{"compound": "L10 CuAu", "space_group": "P4/mmm", "system": "(110) surface", "method": "r2SCAN", "work function Φ [eV]": 4.88}
{"compound": "CrTi2O5", "space_group": "Cmcm, #63", "method": "HSE06", "calculated Eg (direct) [eV]": 1.22}
{"compound": "Ir2Ga2Sn", "space_group": "Pbcn, #60", "system": "(201) surface", "method": "r2SCAN", "work function Φ [eV]": 4.72}
{"compound": "TiO2 (titanium(IV) oxide)", "space_group": "Pmmm, #47", "method": "r2SCAN", "calculated band gap Eg [eV]": 1.36, "measured": "TiO2 (anatase, I41/amd): band gap = 3.2 eV"}
{"compound": "CuIrTe2", "space_group": "Pnnm, #58", "method": "r2SCAN+rVV10", "cell volume per atom [Å^3/atom]": 20.1}
{"compound": "CsNi2SiO3(AsO4)", "space_group": "R-3, #148", "method": "r2SCAN+U+rVV10", "E_form [eV/atom]": -1.87}
{"compound": "MnZn7In15Sn8BiSb32", "space_group": "P1", "method": "r2SCAN+rVV10", "E_form [eV/atom]": -0.11}
{"compound": "chalcopyrite InGaAs2", "method": "r2SCAN+rVV10", "G [GPa]": 37, "Young's modulus [GPa]": 93}